compound & symmetry & system & theory & remark & highest zone-center phonon [cm-1] \\
\hline
MgAs2O6 & C2/m, no. 12 & in the MgV2O6 lattice & r²SCAN & without LO-TO splitting & 960 \\